Calculated properties

Within r2SCAN meta-GGA, Ta₂Sr₅Sb₂O₁₅ (space group P3m1, trigonal) (remark: doubtful: the cell and its end members may not have kept one structure) is found to have an energy of mixing ΔE_mix (reference states: Sr₅Ta₄O₁₅ and Sr₅Sb₄O₁₅, both in space group P3̄m1) of -13.75 meV/atom.